Crystal, System, Functional, Remark, Result
gaseous Hdmamp, name: 1-dimethylamino-2-methyl-2-propanol, G0W0@ωB97X-D3(BJ)//ωB97X-D3(BJ), -, "ionisation energy of occupied level 1, counted from the highest, degenerate levels grouped 8.8 eV; ionisation energy of occupied level 2, counted from the highest, degenerate levels grouped 10.2 eV; ionisation energy of occupied level 3, counted from the highest, degenerate levels grouped 11.4 eV; ionisation energy of occupied level 4, counted from the highest, degenerate levels grouped 12.3 eV; ionisation energy of occupied level 5, counted from the highest, degenerate levels grouped 12.8 eV; ionisation energy of occupied level 6, counted from the highest, degenerate levels grouped 13.4 eV"
gaseous Mo(acac), name: (acetylacetonato)molybdenum, G0W0@ωB97X-D3(BJ)//ωB97X-D3(BJ), not checked against measurements; a ground state's spin is unsure, "ionisation energy of occupied level 1, counted from the highest, degenerate levels grouped 5.8 eV; ionisation energy of occupied level 2, counted from the highest, degenerate levels grouped 7.8 eV; ionisation energy of occupied level 3, counted from the highest, degenerate levels grouped 8.1 eV; ionisation energy of occupied level 4, counted from the highest, degenerate levels grouped 9.0 eV; ionisation energy of occupied level 5, counted from the highest, degenerate levels grouped 9.3 eV; ionisation energy of occupied level 6, counted from the highest, degenerate levels grouped 10.2 eV"
gaseous Si(NsBu2), name: (di-sec-butylamido)silicon, G0W0@ωB97X-D3(BJ)//ωB97X-D3(BJ), not checked against measurements, "ionisation energy of occupied level 1, counted from the highest, degenerate levels grouped 6.3 eV; ionisation energy of occupied level 2, counted from the highest, degenerate levels grouped 9.1 eV; ionisation energy of occupied level 3, counted from the highest, degenerate levels grouped 9.5 eV; ionisation energy of occupied level 4, counted from the highest, degenerate levels grouped 10.2 eV; ionisation energy of occupied level 5, counted from the highest, degenerate levels grouped 11.6 eV; ionisation energy of occupied level 6, counted from the highest, degenerate levels grouped 11.9 eV"
gaseous SiF, name: fluorosilylidyne radical, G0W0@ωB97X-D3(BJ)//ωB97X-D3(BJ), not checked against measurements, "ionisation energy of occupied level 1, counted from the highest, degenerate levels grouped 7.5 eV; ionisation energy of occupied level 2, counted from the highest, degenerate levels grouped 12.1 eV; ionisation energy of occupied level 3, counted from the highest, degenerate levels grouped 13.2 eV; ionisation energy of occupied level 4, counted from the highest, degenerate levels grouped 16.0 eV; ionisation energy of occupied level 5, counted from the highest, degenerate levels grouped 16.3 eV; ionisation energy of occupied level 6, counted from the highest, degenerate levels grouped 18.6 eV"
gaseous BrF, name: bromine monofluoride, G0W0@ωB97X-D3(BJ)//ωB97X-D3(BJ), -, "ionisation energy of occupied level 1, counted from the highest, degenerate levels grouped 11.8 eV; ionisation energy of occupied level 2, counted from the highest, degenerate levels grouped 16.5 eV; ionisation energy of occupied level 3, counted from the highest, degenerate levels grouped 17.3 eV"
gaseous ZnMe(OPh), name: methyl(phenoxo)zinc, G0W0@ωB97X-D3(BJ)//ωB97X-D3(BJ), -, "ionisation energy of occupied level 1, counted from the highest, degenerate levels grouped 7.9 eV"
gaseous ZrF4(OH2), name: aquatetrafluorozirconium, G0W0@ωB97X-D3(BJ)//ωB97X-D3(BJ), not checked against measurements, "ionisation energy of occupied level 1, counted from the highest, degenerate levels grouped 14.4 eV; ionisation energy of occupied level 2, counted from the highest, degenerate levels grouped 14.7 eV; ionisation energy of occupied level 3, counted from the highest, degenerate levels grouped 15.2 eV; ionisation energy of occupied level 4, counted from the highest, degenerate levels grouped 15.7 eV; ionisation energy of occupied level 5, counted from the highest, degenerate levels grouped 15.9 eV; ionisation energy of occupied level 6, counted from the highest, degenerate levels grouped 17.6 eV"
gaseous AsBr2, name: arsenic dibromide, G0W0@ωB97X-D3(BJ)//ωB97X-D3(BJ), not checked against measurements, "ionisation energy of occupied level 1, counted from the highest, degenerate levels grouped 8.7 eV; ionisation energy of occupied level 2, counted from the highest, degenerate levels grouped 10.7 eV; ionisation energy of occupied level 3, counted from the highest, degenerate levels grouped 10.9 eV; ionisation energy of occupied level 4, counted from the highest, degenerate levels grouped 11.2 eV; ionisation energy of occupied level 5, counted from the highest, degenerate levels grouped 11.7 eV; ionisation energy of occupied level 6, counted from the highest, degenerate levels grouped 12.5 eV"
gaseous PbCl, name: lead monochloride, G0W0@ωB97X-D3(BJ)//ωB97X-D3(BJ), not checked against measurements, "ionisation energy of occupied level 1, counted from the highest, degenerate levels grouped 7.0 eV; ionisation energy of occupied level 2, counted from the highest, degenerate levels grouped 10.9 eV; ionisation energy of occupied level 3, counted from the highest, degenerate levels grouped 11.0 eV; ionisation energy of occupied level 4, counted from the highest, degenerate levels grouped 11.2 eV; ionisation energy of occupied level 5, counted from the highest, degenerate levels grouped 15.7 eV; ionisation energy of occupied level 6, counted from the highest, degenerate levels grouped 16.4 eV"
gaseous SiH3(NCO), name: (isocyanato)silane, G0W0@ωB97X-D3(BJ)//ωB97X-D3(BJ), -, "ionisation energy of occupied level 1, counted from the highest, degenerate levels grouped 11.4 eV; ionisation energy of occupied level 2, counted from the highest, degenerate levels grouped 13.6 eV; ionisation energy of occupied level 3, counted from the highest, degenerate levels grouped 16.2 eV; ionisation energy of occupied level 4, counted from the highest, degenerate levels grouped 16.2 eV; ionisation energy of occupied level 5, counted from the highest, degenerate levels grouped 17.5 eV"
gaseous SrCp2, name: bis(cyclopentadienyl)strontium, G0W0@ωB97X-D3(BJ)//ωB97X-D3(BJ), -, "ionisation energy of occupied level 1, counted from the highest, degenerate levels grouped 8.1 eV"
gaseous norbornadiene, "name: bicyclo[2.2.1]hepta-2,5-diene", G0W0@ωB97X-D3(BJ)//ωB97X-D3(BJ), -, "ionisation energy of occupied level 1, counted from the highest, degenerate levels grouped 8.7 eV; ionisation energy of occupied level 2, counted from the highest, degenerate levels grouped 9.6 eV; ionisation energy of occupied level 3, counted from the highest, degenerate levels grouped 11.8 eV; ionisation energy of occupied level 4, counted from the highest, degenerate levels grouped 12.4 eV; ionisation energy of occupied level 5, counted from the highest, degenerate levels grouped 13.0 eV; ionisation energy of occupied level 6, counted from the highest, degenerate levels grouped 13.4 eV"
gaseous Te(vinyl)Cl, name: chloro(vinyl)tellurium, G0W0@ωB97X-D3(BJ)//ωB97X-D3(BJ), -, "ionisation energy of occupied level 1, counted from the highest, degenerate levels grouped 8.1 eV"
gaseous Ru(CO)(tBu-dad), "name: carbonyl(1,4-di-tert-butyl-1,4-diazabutadiene)ruthenium", G0W0@ωB97X-D3(BJ)//ωB97X-D3(BJ), not checked against measurements; a ground state's spin is unsure, "ionisation energy of occupied level 1, counted from the highest, degenerate levels grouped 6.3 eV; ionisation energy of occupied level 2, counted from the highest, degenerate levels grouped 7.3 eV; ionisation energy of occupied level 3, counted from the highest, degenerate levels grouped 7.6 eV; ionisation energy of occupied level 4, counted from the highest, degenerate levels grouped 7.8 eV; ionisation energy of occupied level 5, counted from the highest, degenerate levels grouped 9.7 eV; ionisation energy of occupied level 6, counted from the highest, degenerate levels grouped 11.1 eV"
gaseous BH(NMe3), name: hydrido(trimethylamine)boron, G0W0@ωB97X-D3(BJ)//ωB97X-D3(BJ), a ground state's spin is unsure, "ionisation energy of occupied level 1, counted from the highest, degenerate levels grouped 6.2 eV; ionisation energy of occupied level 2, counted from the highest, degenerate levels grouped 11.6 eV; ionisation energy of occupied level 3, counted from the highest, degenerate levels grouped 14.1 eV; ionisation energy of occupied level 4, counted from the highest, degenerate levels grouped 14.3 eV; ionisation energy of occupied level 5, counted from the highest, degenerate levels grouped 14.4 eV; ionisation energy of occupied level 6, counted from the highest, degenerate levels grouped 15.3 eV"
gaseous IrBr(CO), name: bromo(carbonyl)iridium, G0W0@ωB97X-D3(BJ)//ωB97X-D3(BJ), not checked against measurements, "ionisation energy of occupied level 1, counted from the highest, degenerate levels grouped 9.4 eV; ionisation energy of occupied level 2, counted from the highest, degenerate levels grouped 9.6 eV; ionisation energy of occupied level 3, counted from the highest, degenerate levels grouped 10.1 eV; ionisation energy of occupied level 4, counted from the highest, degenerate levels grouped 10.9 eV; ionisation energy of occupied level 5, counted from the highest, degenerate levels grouped 11.2 eV; ionisation energy of occupied level 6, counted from the highest, degenerate levels grouped 11.4 eV"
gaseous In(O2CH), name: (formato)indium, G0W0@ωB97X-D3(BJ)//ωB97X-D3(BJ), -, "ionisation energy of occupied level 1, counted from the highest, degenerate levels grouped 9.3 eV"
gaseous SiH2FCl, name: chlorofluorosilane, G0W0@ωB97X-D3(BJ)//ωB97X-D3(BJ), -, "ionisation energy of occupied level 1, counted from the highest, degenerate levels grouped 12.2 eV; ionisation energy of occupied level 2, counted from the highest, degenerate levels grouped 12.7 eV; ionisation energy of occupied level 3, counted from the highest, degenerate levels grouped 13.9 eV; ionisation energy of occupied level 4, counted from the highest, degenerate levels grouped 16.6 eV; ionisation energy of occupied level 5, counted from the highest, degenerate levels grouped 16.7 eV; ionisation energy of occupied level 6, counted from the highest, degenerate levels grouped 19.5 eV"
gaseous HfF4(thf), name: tetrafluoro(tetrahydrofuran)hafnium, G0W0@ωB97X-D3(BJ)//ωB97X-D3(BJ), not checked against measurements, "ionisation energy of occupied level 1, counted from the highest, degenerate levels grouped 11.7 eV; ionisation energy of occupied level 2, counted from the highest, degenerate levels grouped 13.2 eV; ionisation energy of occupied level 3, counted from the highest, degenerate levels grouped 13.3 eV; ionisation energy of occupied level 4, counted from the highest, degenerate levels grouped 13.6 eV; ionisation energy of occupied level 5, counted from the highest, degenerate levels grouped 13.8 eV; ionisation energy of occupied level 6, counted from the highest, degenerate levels grouped 13.9 eV"
gaseous Co(MeCp)2, name: bis(methylcyclopentadienyl)cobalt, G0W0@ωB97X-D3(BJ)//ωB97X-D3(BJ), not checked against measurements, "ionisation energy of occupied level 1, counted from the highest, degenerate levels grouped 5.6 eV; ionisation energy of occupied level 2, counted from the highest, degenerate levels grouped 6.9 eV; ionisation energy of occupied level 3, counted from the highest, degenerate levels grouped 7.6 eV; ionisation energy of occupied level 4, counted from the highest, degenerate levels grouped 7.9 eV; ionisation energy of occupied level 5, counted from the highest, degenerate levels grouped 8.3 eV; ionisation energy of occupied level 6, counted from the highest, degenerate levels grouped 8.4 eV"
gaseous SiH2(NSi2H6), name: (disilylamido)dihydridosilicon, G0W0@ωB97X-D3(BJ)//ωB97X-D3(BJ), not checked against measurements, "ionisation energy of occupied level 1, counted from the highest, degenerate levels grouped 8.1 eV; ionisation energy of occupied level 2, counted from the highest, degenerate levels grouped 10.4 eV; ionisation energy of occupied level 3, counted from the highest, degenerate levels grouped 10.9 eV; ionisation energy of occupied level 4, counted from the highest, degenerate levels grouped 12.3 eV; ionisation energy of occupied level 5, counted from the highest, degenerate levels grouped 12.5 eV; ionisation energy of occupied level 6, counted from the highest, degenerate levels grouped 12.8 eV"
gaseous V(OH)2, name: dihydroxovanadium, G0W0@ωB97X-D3(BJ)//ωB97X-D3(BJ), not checked against measurements, "ionisation energy of occupied level 1, counted from the highest, degenerate levels grouped 7.7 eV; ionisation energy of occupied level 2, counted from the highest, degenerate levels grouped 8.5 eV; ionisation energy of occupied level 3, counted from the highest, degenerate levels grouped 11.5 eV; ionisation energy of occupied level 4, counted from the highest, degenerate levels grouped 12.0 eV; ionisation energy of occupied level 5, counted from the highest, degenerate levels grouped 15.9 eV; ionisation energy of occupied level 6, counted from the highest, degenerate levels grouped 17.5 eV"
gaseous SeBr4, name: selenium tetrabromide, G0W0@ωB97X-D3(BJ)//ωB97X-D3(BJ), -, "ionisation energy of occupied level 1, counted from the highest, degenerate levels grouped 9.5 eV; ionisation energy of occupied level 2, counted from the highest, degenerate levels grouped 10.1 eV; ionisation energy of occupied level 3, counted from the highest, degenerate levels grouped 10.3 eV; ionisation energy of occupied level 4, counted from the highest, degenerate levels grouped 11.7 eV; ionisation energy of occupied level 5, counted from the highest, degenerate levels grouped 12.3 eV; ionisation energy of occupied level 6, counted from the highest, degenerate levels grouped 14.7 eV"
gaseous SnF2(NH2)2, name: diamidodifluorotin, G0W0@ωB97X-D3(BJ)//ωB97X-D3(BJ), -, "ionisation energy of occupied level 1, counted from the highest, degenerate levels grouped 11.1 eV"